Computed values

1. Sc2MgAu2Zn2Al (space group P-4m2): r2SCAN R(450 nm) 43 %, R(550 nm) 46 %, R(633 nm) 56 %, R(650 nm) 58 %
2. BaPdGe<sub>2</sub> (space group R-3m, rhombohedral): r2SCAN R(450 nm) 37 %, R(550 nm) 43 %, R(633 nm) 45 %, R(650 nm) 45 %
3. Sc<sub>2</sub>Ni<sub>6</sub>B (space group R-3m, rhombohedral): r2SCAN R(450 nm) 51 %, R(550 nm) 57 %, R(633 nm) 61 %, R(650 nm) 62 %
4. Hf<sub>2</sub>Pd<sub>3</sub>Zn<sub>2</sub> (space group C2/m, monoclinic): r2SCAN R(450 nm) 38 %, R(550 nm) 48 %, R(633 nm) 56 %, R(650 nm) 57 %
5. MgPt<sub>6</sub>Ga<sub>8</sub> (space group R-3, rhombohedral): r2SCAN R(450 nm) 51 %, R(550 nm) 46 %, R(633 nm) 43 %, R(650 nm) 42 %
6. Ta5VIr2 (space group P-4m2): r2SCAN R(450 nm) 64 %, R(550 nm) 64 %, R(633 nm) 63 %, R(650 nm) 63 %
7. PdPtB (space group Pmn2<sub>1</sub>, orthorhombic): r2SCAN R(450 nm) 46 %, R(550 nm) 50 %, R(633 nm) 48 %, R(650 nm) 48 %
8. Zr<sub>6</sub>SiBi<sub>2</sub> (space group P-62m, hexagonal): r2SCAN R(450 nm) 34 %, R(550 nm) 54 %, R(633 nm) 61 %, R(650 nm) 60 %